Computed values

compound	system	method	remark	result
decomposition of surface-bound CF3C(O)O to surface-bound CF3CO and oxygen adatom on Rh(100)	-	r²SCAN+rVV10//rev-vdW-DF2	the same calculation in rev-vdW-DF2 missed its lab check	activation barrier from the adsorbed reactant 0.71 eV
the reaction cyclo[CH2CHCHCHCHCH]* → C6H6* + H* on Ir(100)	-	RPBE//rev-vdW-DF2	-	activation barrier from the adsorbed reactant 0.66 eV
the reaction Ru(CH2C(CH)CH2)(CO)3* → Ru(CO)3* + CH2C(CH)CH2* on Ru(0001) precovered with 12.6 O per nm²	1.59 nm² cell	RPBE//rev-vdW-DF2	the barrier may be too high, as the path starts above the reactants' lowest state	activation barrier from the adsorbed reactant 0.97 eV; reverse activation barrier from the separately adsorbed products 1.92 eV